Calculated properties

When a Cl atom (in Cl3W; bonded to W, and to Si of the surface; one of 2 alike) of reacted WCl5 (split into Cl3W (on Si) and 2 × Cl (on Si)) on unpassivated silicon (100) in the p(2×2) tilted-dimer structure (at a coverage of 0.85/nm²) is calculated with r²SCAN+rVV10 (remark: other products may be lower), the bond length Cl-W is 2.47 Å, the bond length Cl-Si (to the surface) is 2.22 Å and the height above the adsorbate-free surface's top heavy atom is 1.5 Å.